Hf2ZrTiS8 (space group P3m1), neutral Hf vacancy (site 1 of 2), 36-atom cell, from the pure elements by r²SCAN+D3(BJ)-ATM -> defect formation energy 8.0 eV
CuAl2Se4 (space group P-42m), neutral Al vacancy, 28-atom cell, from the pure elements by hybrid DFT (HSE06) (remark: doubtful: it includes the strain energy of another functional's geometry) -> defect formation energy 3.3 eV